Calculated properties

| Compound | System | Theory | Remark | Result |
|---|---|---|---|---|
| decomposition of H2O* to OH* + H* on the (0001) surface of ruthenium precovered with ethylbenzene at 1.3 molecules per square nanometer | 1.59 nm² cell, PhEt: ethylbenzene | optB88-vdW//rev-vdW-DF2 | the same calculation in rev-vdW-DF2 missed its lab check on clean surfaces' barriers; any barrier to entering the layer is left out | apparent activation barrier, referenced to the gas-phase reactant 0.07 eV |
| amorphous In-Ga-Zn-O (In:Ga:Zn = 5:1:3) | In atom (bonded to 6 O at 2.04 to 2.41 Å) (the lower in coupling of 2 such), pristine structure from quench run 4 | r²SCAN | such values missed their lab check, which had only other elements; a learned potential made the glass | ¹¹⁵In C_Q -351 MHz; electric field gradient asymmetry parameter 0.14 |
| second transition state in the aqueous oxidation of the Si-Si bond of Si(OH)2-Si on an edge of a ten-atom cage cut from silicon and capped with H, as on a (100) face (a cluster model of silicon) by H2O2 | 3 further explicit waters, etchant at 1 mol/L, multistep oxidation; at this point: Si-O forms, Si-Si breaks, O-O breaks and 2 H transfers | ωB97M-V/SMD//B3LYP-D4 | - | Wiberg bond order (WBO) of the silicon–silicon bond to the leaving group 0.65; IAO charge on the central Si atom 1.28 e; IAO charge on the leaving Si -0.06 e |
| unsupported (110) nanosheet comprising 8 cationic layers of orthorhombic Pca21-Hf0.5Zr0.5O2 | polar axis c, Hf and Zr in alternate planes, in-plane lattice relaxed, with areas as cut, bare | HSE06 on r2SCAN+rVV10 geometries | this method missed its lab check; the k-mesh can miss a band edge | E_vac − E_VBM(bulk) averaged over both surfaces 6.91 eV |